Within BLYP, an Ag2BaGa2Mg2(10-11) slab (R-3m) (thickness t = 11.6 Å) (remark: doubtful: it includes the strain energy of another functional's geometry) is found to have an E_surf of 0.7 J/m2.
A C_i^{0} center in Pt6SbZn (P4/mmm) (32-atom supercell) was studied in r2SCAN+SOC, where its density of states N(E) averaged over approximately EF ± 0.4 eV equals 0.368 states/eV per atom.
A W_V center in GaHfV (I4/mmm) (1 of 10 replaced) was studied in DFT-PBEsol, where its substitutional energy equals 0.0 eV.
A V_O^{0} center (site 2 of 2) in Ba2Fe3LaO9 (P-3m1) (45-atom supercell) was studied in vdW-DF-C09, where its density of states N(E) averaged over approximately EF ± 0.4 eV equals 0.361 states/eV per atom, its degree of spin polarisation around EF equals -44.03 %, its total magnetization of the cell equals 32.07 μ_B and its maximum atom-resolved spin moment equals 3.134 μ_B.
Within PET-OMat-S (machine-learned potential), a V_Ba^{0} center (19-fold site) in Al4AuBa2Pd (Amm2) (relative to the pure elements, supercell of 32 atoms) is found to have an E_form of 1.9 eV.
an As2LaU(110) slab (P4/mmm) (thickness t = 8.8 Å) was studied in DFT-HSE06 (remark: doubtful: it includes the strain energy of another functional's geometry), where its E_surf equals 0.6 J/m2.
Within PET-OMat-S (machine-learned potential), C4Nb3W (R-3m) is found to have a cell volume per atom of 11 Å3/atom.
A V_Fe^{0} center (site 2 of 3) in CoFe3 (P4/nmm) (32-atom supercell) was studied in r2SCAN+rVV10, where its density of states N(E) averaged over approximately EF ± 0.4 eV equals 0.483 states/eV per atom, its degree of spin polarisation around EF equals -47.05 %, its total magnetization of the cell equals 76.81 μ_B and its maximum atom-resolved spin moment equals 3.006 μ_B.